DFT results

1. β-Si$_{3}$N$_{4}$(0001) functionalized with 6.0 NH$_{2}$ and 6.0 NH per square nanometer, reaction N-H* + N-Ta(NH2)4* → (N)2Ta(NH2)3* + NH3 (condensation; following N-H* + TaCl5 → N-TaCl4* + HCl and then N-TaCl4* + NH3 → N-TaCl3(NH2)* + HCl and then N-TaCl3(NH2)* + NH3 → N-TaCl2(NH2)2* + HCl and then N-TaCl2(NH2)2* + NH3 → N-TaCl(NH2)3* + HCl and then N-TaCl(NH2)3* + NH3 → N-Ta(NH2)4* + HCl; the grafted Ta is bonded to one NH of the surface), computational cell spanning 1.50 nm^2: r2SCAN+rVV10 (remark: may be largely strain) newly formed Ta–N bond distance in the final state 2.10 Å